Simulation summary

## β-PbO2 in P42/mnm, W substituting for Pb, 1 in 8
AM05 results
calculated HOMO-LUMO gap: 0.000 eV

## Sr4PSe2 in P21/m, C substituting for P, 1 in 4
SOGGA results
density of states within about 0.4 eV of the Fermi energy: 0.403 states/eV per atom